Computed values

| crystal | space group | system | experiment | theory | result |
|---|---|---|---|---|---|
| monoclinic TiO(SO4) (titanium(IV) oxysulfate) | C2/c | - | TiO(SO4) (phase not stated): formation enthalpy = -1637 kJ/mol (298 K) | r²SCAN | ΔEf -2.22 eV atom⁻¹ |
| orthorhombic BiBO3 (bismuth orthoborate) | P212121 | (101)-oriented surface | - | r²SCAN | surface energy per unit area 0.53 J m⁻² |
| orthorhombic Co4FeGe | Cmme | - | - | r²SCAN | largest atomic magnetic moment 3.01 μ_B; net magnetization 1.62 T; abs(P(EF)) 55 %; energy by which FM order is favored over the best competing order 37 meV per magnetic atom |
| tetragonal RuCuSr2O6 | P4/mbm | - | - | r²SCAN | total density of states (TDOS) at EF 0.147 per eV per atom |